| Formula | Space group | Case | Theory | Remark | Result |
|---|---|---|---|---|---|
| H_i point defect near the interface of a-Al2O3 on a-Si3N4 | - | 4.0 Å into the amorphous Si3N4 from interface 2, bonded to 1 N at charge +1, bonded to 1 N at charge -1 | TASK | one site in one model; shallow levels aren't counted; the H stays a proton, with its electrons on the stack's own atoms | stable charge with the Fermi level at the VBM of amorphous Si3N4 1 e; stable charge with the Fermi level at the CBM of amorphous Si3N4 -1 e |
| ordered Hf0.5Zr0.5O2 | Pc, #7 | N-for-O substitution paired with a Si-for-Hf substitution, polar orthorhombic phase, Hf and Zr in alternate (001) planes, charge +2, at a 4-fold site of O, C1 symmetry, local vibrational mode: the 3rd highest of 4, mainly a stretch of O-Si | HSE06 at r2SCAN's lattice | its lab check passed, but had no case like this | harmonic wavenumber 868 cm-1 |
| gas-phase ligand-exchange reaction SnH2Cl2 + AlH3 → SnH3Cl + AlH2Cl | - | - | PBE0-D3(BJ)//ωB97X-D3(BJ) | not checked against measurements; part of the path wasn't followed, so the barrier may be higher | transition-state enthalpy at 298 K (relative to the separated reactants, singlet path) -59.5 kJ/mol |
| α-aluminium oxide | - | Sc-for-Al substitution, in its lowest form at each charge | HSE06 hybrid DFT | the supercell may bias an open shell's anisotropy; not checked against measurements | slope of the formation energy with tensile biaxial strain in the (001) plane (charge -1, Fermi level at the valence band top) -399 meV/%; slope of the formation energy with tensile strain under uniaxial stress along [100] (charge -1, Fermi level at the valence band top, minimum over orientations) -146 meV/%; slope of the formation energy with tensile strain under uniaxial stress along [100] (charge -1, Fermi level at the valence band top, maximum over orientations) -129 meV/% |
| cubic ordered In0.25Al0.75P | P-43m, #215 | Au-for-Al substitution, an ordered alloy | DD-RSH-CAM | a charge may not be stable | highest stable charge 2 e |
| clean hexagonal La2O3(0001) | - | surface O atom (bonded to 3 La, and to C of the adsorbate; 0.4 Å above the adsorbate-free surface's top heavy atom) beside intact adsorbed acetylacetone (enol), coverage 0.83 per nm² | r2SCAN on r2SCAN+rVV10 geometries | at best metastable, as a reacted form is lower | Bader charge of O (ground state) -1.28 e |
| Ti(0001) (clean surface) | - | ordered monolayer of the amine C12H27N (R-NH2 → RNH2*, R = dodecyl), 3.85 molecules per nm², 2 per cell | BEEF-vdW on rev-vdW-DF2 geometries | this kind of calculation missed its lab check; r2SCAN+rVV10's magnetism here may be an artefact; such changes were mostly too negative; without spin, though the layer may be magnetic | change in work function on coating -2.39 eV |
| regular Si-Si bond with added OH near the interface of SiO2 on Si0.75Ge0.25(001) strained to Si | - | 1.6 Å into the Si0.75Ge0.25 from interface 1 | r2SCAN meta-GGA | one site in one model; a lower structure may be missing; not checked against measurements | passivation reaction energy (negative if exothermic) exchanging atoms with O2 molecules and H2 molecules (Fermi level at mid-gap of Si0.75Ge0.25) -2.73 eV; passivation reaction energy (negative if exothermic) from H2O, releasing 1/2 H2 (Fermi level at mid-gap of Si0.75Ge0.25) -0.25 eV |
| bixbyite In2O3 | Ia-3 | N on O's site next to interstitial H, net spin 1 μB at charge +3 and 0 μB at charge +2, in a metastable form at charge +3 | HSE06 hybrid DFT | it has rearranged away from the named sites; one charge is never the lowest (negative U); the pair isn't bound at some charges; one vibration describes it poorly; such values missed their lab check | Huang Rhys factor (charge +3, from the geometry of charge +2) 46; effective phonon energy (charge +3, along the +3/+2 configuration coordinate) 22 meV; Huang Rhys factor (charge +2, from the geometry of charge +3) 45; effective phonon energy (charge +2, along the +3/+2 configuration coordinate) 27 meV; emission width at 0 K (electron capture at charge +3) 0.45 eV |
| gas-phase abstraction Ir(EtCp)(CO)2 + O → Ir(cyclo[C(CH2CH2)CHCHCHCH])(CO)2 + OH | - | - | r2SCAN-D4//ωB97X-D3(BJ) | the same calculation in ωB97M-V missed its lab check on transition metals' reaction enthalpies | reaction enthalpy at 298 K -32.0 kJ/mol |
| zincblende Si0.5Ge0.5 | - | Zn-for-Si substitution, an ordered alloy, charge 0, spin 1, about C3v symmetry, nucleus: Ge with 4 Si at 2.40 to 2.41 Å, 3.91 Å from the atom with the most spin, mean of 6 alike | PBEsol on HSE06 geometries | probably depends on the cell's size | net spin on the atom (in its Voronoi cell) 0.024 electrons |
| zincblende gallium(III) arsenide | F-43m, #216 | Ga-on-As antisite defect paired with a N-for-As substitution, charge 0, spin 1, about Cs symmetry, nucleus: As with 4 Ga at 2.45 to 2.47 Å, 4.02 Å from the atom with the most spin, mean of 2 alike, the higher in isotropic coupling's size of 2 such | DD-PBE0 on HSE06 geometries | the ground state is unsure | quadrupole coupling eQVzz/h of ⁷⁵As 21.4 MHz; net spin on the atom (in its Voronoi cell) 0.052 electrons |
| wurtzite AlN in which Mg replaces 18.8% of the cations and 6.25% of the N sites are left vacant for charge compensation | - | stress-free, one quasi-random Al39Mg9N45 cell | HSE06 on r2SCAN+rVV10 geometries | this method missed its lab check | calculated band gap (counting any defect levels) 1.99 eV |
| one Cl atom on free-standing monolayer h-BN with a four-atom hole (one N and its three neighbours) whose 6 rim atoms each carry one H | - | at the transition state for passing through | r2SCAN+rVV10 | - | calculated gap between the filled and empty levels at Γ (in a periodic sheet of 74 atoms) 0.45 eV |
| unfunctionalized GaN(10-10) | - | ordered monolayer of the phosphonic acid C11H26NO3P (R-PO(OH)2 → RPO3H* + H*, R = 11-aminoundecyl, H* on a surface anion), 2.43 molecules per nm², 2 per cell | rev-vdW-DF2 | not checked against measurements; protons moved, so the layer isn't quite the equation's product | reaction energy per molecule (from the uncoated surface and the gas, negative if favourable) -5.93 eV; reaction energy per area (from the uncoated surface and the gas, negative if favourable) -14.4 eV/nm² |
| cubic copper (Cu) | Fm-3m, #225 | Ga impurity on the (100) surface, unreconstructed, with the step along [011], on the vicinal (9 -1 1) surface with terraces 11.4 Å wide, one Ga per 7.6 Å of step, relative to Ga in place of a top-layer Cu atom in the terrace's middle | r2SCAN+rVV10 on rescaled PBEsol geometries | not checked against measurements | site energy (in place of a step-edge Cu atom) -0.07 eV; site energy (in place of a top-layer Cu atom at the step's foot) 0.12 eV; site energy (attached to the step as an adatom, with the extra Cu atom at the bulk's energy) 0.17 eV; site energy (as an adatom on the terrace, with the extra Cu atom at the bulk's energy) 0.56 eV |